First-principles data

Crystal & Case & Method & Remark & Result \\
\hline
aqueous Ge–H oxidation of germanium, modeled as a GeH(GeH$_3$)(OH)-H cluster, with H$_2$O$_2$ as the oxidant & 3 further explicit waters, etchant at 1 mol/L, one-step oxidation & r²SCAN-D4/SMD//B3LYP-D4 & this method missed its lab check; B3LYP-D4 and ωB97M-V disagree, so the saddle may be misplaced; ωB97M-V's barriers for Ge and SiGe are far above those from measured etch rates & free energy of activation ΔG$_{act}$ (25 °C, max. rise from reactants or any prior minimum) 81.7 kJ/mol; lg(k/s⁻¹) per bond from Eyring theory at 25 °C and c(etchant) = 1 mol/L -1.5 \\
aqueous cleavage of the Si-Si bond of SiH2(OH)-SiH2BH3⁻ (a cluster model of boron-doped silicon) by OH⁻ & 3 further explicit waters, etchant at 1 mol/L, an alternative to the lowest path found, associative path & r²SCAN-D4/SMD//B3LYP-D4 & this method missed its lab check; continuum solvation is poor at so high a charge & free energy of activation ΔG$_{act}$ (25 °C, max. rise from reactants or any prior minimum) 94.7 kJ/mol \\